MS-B86bl predicts that the Hf_La defect (next to 3 Pt) in tetragonal La8IrPt5 (#82) (6.25% Hf doping) has a density of states within about 0.4 eV of the Fermi level of 0.797 states/eV per atom.
WC predicts that the Mo_Ge defect in cubic Fe2CoGe (#216) (12.5% Mo doping) has a density of states within about 0.4 eV of the Fermi level of 0.650 states/eV per atom, a spin polarisation near the Fermi level of -7.91 %, a net spin moment of the cell of 42.05 μB and a largest spin moment on one atom of 2.812 μB.
r2SCAN predicts that a neutral V vacancy in VCrMnSi (F-43m) (32-atom cell) (remark: doubtful) has a density of states within about 0.4 eV of the Fermi level of 0.466 states/eV per atom, a spin polarisation near the Fermi level of -89.29 %, a net spin moment of the cell of 21 μB and a largest spin moment on one atom of 2.350 μB.
r2SCAN gives monoclinic In5N3P2 (#8) a density of states within about 0.4 eV of the Fermi level of 0.075 states/eV per atom.
PBEsol predicts that the neutral P_i defect in tetragonal Y4P3Se (#139) (32-atom supercell) has a density of states within about 0.4 eV of the Fermi level of 0.259 states/eV per atom.
HISS predicts that rhombohedral Ba6Ga5O (#167) (remark: doubtful: the average over energy may be far from the value at the Fermi level itself, and can even change the other way) has a density of states within about 0.4 eV of the Fermi level of 0.402 states/eV per atom.
rMS-RPBEl predicts that tetragonal Cu3AsS4 (#121) (remark: doubtful: the average over energy may be far from the value at the Fermi level itself, and can even change the other way) has a density of states within about 0.4 eV of the Fermi level of 0.184 states/eV per atom.
LAK predicts that the Cr_W defect in orthorhombic HfWSi (#62) (on 1 of 8 sublattice sites) has a density of states within about 0.4 eV of the Fermi level of 0.370 states/eV per atom.
optB86b-vdW predicts that orthorhombic CaZrN2 (#74) has a density of states within about 0.4 eV of the Fermi level of 0.132 states/eV per atom.
r2SCAN+rVV10 predicts that the Sn_Si defect (site 3 of 5) in trigonal Ge2Si5C5 (#156) (on 1 of 20 sublattice sites) has a density of states within about 0.4 eV of the Fermi level of 0.110 states/eV per atom.
r2SCAN predicts that Pd3Au4 (Immm) has a density of states within about 0.4 eV of the Fermi level of 0.613 states/eV per atom.
HSEsol gives the neutral Se_i defect in triclinic Ta2TiPt2Se10 (#1) (30-atom supercell) a density of states within about 0.4 eV of the Fermi level of 0.234 states/eV per atom.
r2SCAN predicts that ZrNi4P2 (P42/mnm) has a density of states within about 0.4 eV of the Fermi level of 0.679 states/eV per atom.
r2SCAN predicts that tetragonal Pd4Zn2GaSn (#123) has a density of states within about 0.4 eV of the Fermi level of 0.358 states/eV per atom.
rev-vdW-DF2 gives the neutral V_As defect in tetragonal BaNbAs (#129) (48-atom supercell) a density of states within about 0.4 eV of the Fermi level of 0.519 states/eV per atom.
r2SCAN+SOC gives the Cu_Ta defect in trigonal tantalum diboride (#164) (on 1 of 18 sublattice sites) a density of states within about 0.4 eV of the Fermi level of 0.277 states/eV per atom.
PBEsol gives S substituting for P in MgPt5P (P4/mmm) (1 in 4) a density of states within about 0.4 eV of the Fermi level of 0.380 states/eV per atom.
LDA gives orthorhombic platinum silicide (#62) a density of states within about 0.4 eV of the Fermi level of 0.256 states/eV per atom.
PBEsol gives tetragonal MoCo8 (#139) a density of states within about 0.4 eV of the Fermi level of 1.293 states/eV per atom, a spin polarisation near the Fermi level of -41.57 % and a largest spin moment on one atom of 1.287 μB.
PBEsol gives orthorhombic Si8C7Ge (#38) a density of states within about 0.4 eV of the Fermi level of 0.043 states/eV per atom.
rMS-RPBEl gives the Ga_Al defect in D0c Pt3Al (on 1 of 8 sublattice sites) a density of states within about 0.4 eV of the Fermi level of 0.495 states/eV per atom.
BLYP predicts that the Fe_Sn defect in alpha-tin (6.25% Fe doping) has a density of states within about 0.4 eV of the Fermi level of 0.514 states/eV per atom, a net spin moment of the cell of 3.304 μB and a largest spin moment on one atom of 2.897 μB.
r2SCAN gives the Fe_Ni defect in tetragonal SrNiGe3 (#107) (on 1 of 5 sublattice sites) a density of states within about 0.4 eV of the Fermi level of 0.362 states/eV per atom.
WC predicts that the neutral Ti_Zr defect in trigonal ZrTiNb2N4 (#156) (32-atom supercell) has a density of states within about 0.4 eV of the Fermi level of 0.350 states/eV per atom.
r2SCAN+rVV10+SOC gives the neutral V_Al defect (site 8 of 9) in monoclinic Pt4NiCuAl9 (#8) (45-atom supercell) a density of states within about 0.4 eV of the Fermi level of 0.427 states/eV per atom.
r2SCAN gives hexagonal Sc3Pt2Cu3 (#189) a density of states within about 0.4 eV of the Fermi level of 0.646 states/eV per atom.
LDA predicts that the neutral V_Hf defect (6-fold site) in cubic Hf2Pd (#227) (24-atom supercell) has a density of states within about 0.4 eV of the Fermi level of 1.190 states/eV per atom.
r2SCAN+rVV10 gives Ta substituting for Mo (site 3 of 3) in Mo3Rh5 (Amm2) (1 in 12) a density of states within about 0.4 eV of the Fermi level of 0.760 states/eV per atom.
r2SCAN+D3(BJ) gives the Pt_Al defect (site 4 of 7) in monoclinic MoAl4 (#8) (on 1 of 24 sublattice sites) a density of states within about 0.4 eV of the Fermi level of 0.376 states/eV per atom.
vdW-DF-C09 gives the Mn_Ti defect (site 1 of 2) in orthorhombic Zr2Ti4NbN7 (#71) (25% Mn doping) a density of states within about 0.4 eV of the Fermi level of 0.426 states/eV per atom, a spin polarisation near the Fermi level of 3.83 %, a net spin moment of the cell of 3.763 μB and a largest spin moment on one atom of 3.616 μB.
HSE12 predicts that the Nb_Ta defect in tetragonal MgTaNi2 (#123) (on 1 of 8 sublattice sites) has a density of states within about 0.4 eV of the Fermi level of 0.301 states/eV per atom.
PBEsol predicts that the neutral Ru_Sc defect in trigonal Sc3Ru2In3 (#157) (24-atom supercell) has a density of states within about 0.4 eV of the Fermi level of 0.733 states/eV per atom.